cubic ordered Zr0.5Ti0.5Co2 (F-43m, No. 216) by DFT-r2SCAN -> E_f -0.14 eV/atom
monoclinic Ti2Co2SiGe (P21/m, No. 11), 2 + 2 superlattice by DFT-PBEsol -> E_f -0.79 eV/atom